[transition-state theory on r2SCAN+rVV10 (no better than guessing on published processes)] bare Pt(111) versus amorphous SiO2 with 4.1 OH per nm², initial uptake of HfCl4 after the inhibitor aniline (100 Pa; a layer with a one-molecule gap in each cell wherever it stays), precursor at 10 Pa (remark: this method missed its lab check on sticking probabilities; first steps on ideal surfaces, not a film's selectivity; one patch of a glass that a learned potential made; the slab has a lower form; this approach missed its lab check on selectivity): decadic logarithm of the uptake rate ratio r(Pt(111))/r(SiO2) at 150 °C = 0.0